ordered BiSe₁.₇₅S₀.₂₅ in Cm, uniaxial [010] strain of -1.6% by r²SCAN+D3(BJ) -> distance from Se to its farthest first-shell neighbor 2.943 angstrom, ⟨ε_⊥⟩ 0.397 %
Sn₂ZrS₄Se₂ in Cm, uniaxial [010] strain of +0.8% by HSE06+D3 -> distance from Se to its farthest first-shell neighbor 2.796 angstrom, ⟨ε_⊥⟩ -0.198 %
CuCoSnSe4 in Imma, +1% biaxial strain in the (001) plane by HSE06 hybrid DFT -> distance from Se to its farthest first-shell neighbor 2.673 angstrom, strain perpendicular to the (001) plane -0.944 %
ordered VS₀.₅Se₁.₅ in Pmn2₁, (001)-plane biaxial strain: -1.5% by r²SCAN+rVV10 -> distance from Se to its farthest first-shell neighbor 2.554 angstrom, strain perpendicular to the (001) plane 1.249 %